Calculated properties

RuCoRh (P3m1) was studied in PET-OMat-S (machine-learned potential) (remark: doubtful: the cell and its end members may not have kept one structure), where its mixing energy relative to RuCo₂ and RuRh₂ in the P3̄m1 structure equals 26.69 meV/atom.